We ran r2SCAN meta-GGA on AlZr$_2$Au$_3$ (space group P4/mmm) and found that its direction-averaged Drude plasma frequency is 6.183 eV, its ω$_p$ (basal plane) is 6.825 eV, its direction-averaged ρλ is 8.607 10⁻¹⁶ Ω m² and its basal-plane ρλ is 6.908 10⁻¹⁶ Ω m².
When LuZn2In (space group Fm-3m) is calculated with r2SCAN meta-GGA (remark: doubtful), the direction-averaged Drude plasma frequency is 4.150 eV.
We ran r2SCAN meta-GGA on ZrNiCu$_4$ (space group F$\bar{4}$3m) (remark: doubtful: two programs disagree under PBEsol) and found that its direction-averaged Drude plasma frequency is 2.547 eV.
When YTiAl$_4$ (space group F$\bar{4}$3m) is calculated with DFT (PBEsol), the direction-averaged Drude plasma frequency is 2.575 eV, the direction-averaged ρλ is 25.55 10⁻¹⁶ Ω m², the ν$_H$ is 0.205, the polycrystalline longitudinal sound velocity is 7.147 km/s, the transverse elastic wave velocity in the polycrystal is 4.356 km/s and the Debye characteristic temperature from elastic data is 548.6 K.
When TiGeSi (space group C2/m) is calculated with DFT (PBEsol) (remark: doubtful), the direction-averaged Drude plasma frequency is 5.822 eV.
We ran DFT (PBEsol) on TiPtGe (space group P6$_3$mc) (remark: doubtful) and found that its direction-averaged Drude plasma frequency is 2.187 eV and its c-axis Drude plasma frequency is 1.774 eV.
We ran DFT (PBEsol) on Ca$_2$Pd$_2$Si (space group Immm) (lattice fixed to that of La$_2$Pd$_2$Si) and found that its direction-averaged Drude plasma frequency is 4.588 eV and its direction-averaged ρλ is 15.17 10⁻¹⁶ Ω m².
When KSrMg$_4$ (space group F$\bar{4}$3m) is calculated with r2SCAN meta-GGA, the direction-averaged Drude plasma frequency is 4.181 eV and the direction-averaged ρλ is 16.89 10⁻¹⁶ Ω m².